First-principles data

formula	system	theory	remark	ΔBE(Hf 4f7/2) vs. the substrate peak [eV]
fluorinated monoclinic HfO2(-111), with 18.3 F per nm²	Hf atom (in HfI3; bonded to 3 I, and to 3 F of the surface) of reacted HfI4 (split into HfI3 (on F) and I (on Hf)), coverage 0.76 per nm²	PBEsol ΔSCF on r²SCAN+rVV10 geometries	its lab check passed, but had no case like this; the surface is metastable, as it has a lower form; other products may be lower; less sure for a transition metal in a compound	-0.62